Calculated properties

transition-state theory on r²SCAN+rVV10 gives the reaction Hf(NEtMe)4 → Hf(NEtMe)3* + NEtMe* (Hf(NEtMe)4 = tetrakis(ethylmethylamido)hafnium) on clean Cu(100) surface (surface cell area 1.01 nm², p = 10 Pa) (remark: this method missed its lab check on sticking probabilities; crowded by its periodic images) a Arrhenius activation energy of the reaction from the adsorbed state (250 °C) of 0.43 eV, a log10 of the prefactor of the reaction from the adsorbed state in s⁻¹ (250 °C) of 12.4, a log10 of the rate constant of the reaction from the adsorbed state in s⁻¹ (250 °C) of 8.3, a log10 of the reverse rate constant in s⁻¹ (250 °C) of 4.4 and a log10 of the forward rate per site in s⁻¹, ignoring the reverse reaction (250 °C) of 4.1.